MnCoNiSi in F-43m, No. 216; DFT (r2SCAN); magnetic moment 1.47 Bohr magnetons per atom
Zr32O9N27 in P3m1, No. 156; DFT (r2SCAN); magnetic moment 0.00 Bohr magnetons per atom
zinc orthoborate in Pnnm, No. 58; r2SCAN+rVV10; magnetic moment 0.00 Bohr magnetons per atom
SrTh5Sb3 in Pm, No. 6; r2SCAN+rVV10; magnetic moment 0.03 Bohr magnetons per atom
Cs4Zn3As2S2 in C2/m, No. 12; HSE06+D3; magnetic moment 0.00 Bohr magnetons per atom
Ca4ThB10C10 in P4/m, No. 83; DFT (r2SCAN); magnetic moment 0.00 Bohr magnetons per atom
silica in C2, No. 5; DFT (r2SCAN); magnetic moment 0.00 Bohr magnetons per atom
TiHg3 in Cmcm, No. 63; DFT (r2SCAN); magnetic moment 0.00 Bohr magnetons per atom
Ta4S9 in Pmma; r2SCAN+rVV10; magnetic moment 0.00 Bohr magnetons per atom
NaZr6C2 in R-3m, No. 166; DFT (r2SCAN) (remark: the magnetic order is undecided); magnetic moment 0.04 Bohr magnetons per atom
CuCdBeGaTe4 in I-4, No. 82; DFT (r2SCAN); magnetic moment 0.00 Bohr magnetons per atom
Ni5O8 in P3121, No. 152; r2SCAN+U; magnetic moment 0.00 Bohr magnetons per atom